DFT results

Compound; Symmetry; Method; Result
hexagonal GaNbRh; P6̄2m; r²SCAN; volume per atom 15.3 Å³ per atom
monoclinic Cu₂F₇Rb; C2/c; r²SCAN; formation energy from the elements -1.92 eV atom⁻¹
orthorhombic Co₃ZnZr₄; Pmm2; r²SCAN; "ω_p 2.10 eV; rms Fermi velocity ⟨v_F²⟩^(1/2) 2.23 ×10⁵ m/s; ρ·λ 27.0 ×10⁻¹⁶ Ω m²; plasma frequency along the direction where it is lowest 1.69 eV; maximum plasma frequency 2.36 eV; product of bulk resistivity and mean free path (ρ_0λ) along the optimal axis 22.3 ×10⁻¹⁶ Ω m²"
rhombohedral Co₂NiO₆Rh; R3; r2SCAN+U; "shortest Co–O bond length 1.91 Å; shortest Rh–O bond length 1.97 Å; shortest Ni–O bond length 1.98 Å"